Computed values

4H-SiC(112̄0) dosed from the pristine state to 3.7 adsorbed HF per nm², 1.07 nm² cell by r²SCAN+rVV10 => mean net atomic charge (Bader) before modification, surface Si that gains 1 added F neighbors 2.76 e, ⟨q_Bader⟩ after modification, surface Si coordinated by 1 added F 3.07 e, average backbond length to C before the modification for surface Si bound to 1 of the added F (intact backbonds only) 1.796 Å, mean bond distance from surface Si carrying 1 added F to its back-bonded C neighbours, intact bonds, after modification 1.849 Å
initially bare Si(100), with buckled dimers (p(2×2)), after adsorbing 6.8 HBr per nm², 1.18 nm² cell by r²SCAN+rVV10 (remark: a rebuilt layer, which a real surface needn't reach) => initial mean Bader charge on lifted surface Si with 3 bonds to added Br -0.35 e, mean Bader charge on the modified surface, lifted Si bonded to 3 added Br 1.76 e
rearranged bare-surface C54-TiSi₂(001) with 11.5 I atoms per nm² adsorbed, 1.57 nm² cell by r²SCAN+rVV10 (remark: a rebuilt layer, which a real surface needn't reach) => initial mean Bader charge on lifted surface Si with 3 bonds to added I -0.46 e, mean Bader charge on the modified surface, lifted Si bonded to 3 added I 1.19 e
HBr/m-WO₃(001) at a coverage of 3.7 HBr per nm², starting from the clean surface, 1.08 nm² cell by r²SCAN+rVV10 => mean net atomic charge (Bader) before modification, surface O that gains 1 added H neighbors -0.79 e, ⟨q_Bader⟩ after modification, surface O coordinated by 1 added H -1.07 e
hydroxylated monoclinic ZrO₂ (001) surface with 7.5 bridging OH/nm², after uptake of 0.9 HCl/nm², 1.07 nm² cell by r²SCAN+rVV10 => mean net atomic charge (Bader) before modification, surface Zr that gains 1 added Cl neighbors 2.65 e, ⟨q_Bader⟩ after modification, surface Zr coordinated by 1 added Cl 2.67 e, average backbond length to O before the modification for surface Zr bound to 1 of the added Cl (intact backbonds only) 2.110 Å, mean bond distance from surface Zr carrying 1 added Cl to its back-bonded O neighbours, intact bonds, after modification 2.168 Å
(11̄02)-oriented α-phase Al₂O₃ (initially adsorbate-free) with 2 F substituted per O removed, at 6.6 O removed per nm², 1.22 nm² cell by r²SCAN+rVV10 (remark: a rebuilt layer, which a real surface needn't reach) => initial mean Bader charge on lifted surface Al with 4 bonds to added F 2.58 e, mean Bader charge on the modified surface, lifted Al bonded to 4 added F 2.62 e